Computed values

silicon carbide (P6₃mc, #186), W_Si at the C core of the vacancy-type Frank partial, 4H polytype, b = 1/4[0001], ξ along ⟨11-20⟩, faulted (0001) plane, lowest-energy core among those searched, 12.3 Å line length per defect / HSE06 on r2SCAN geometries (remark: the same calculation in r2SCAN missed its lab check in Si) / binding energy to the dislocation (positive if they attract, Fermi level 0.74 eV above the valence band) 1.85 eV / binding energy to the dislocation (positive if they attract, Fermi level 2.27 eV above the valence band) 2.46 eV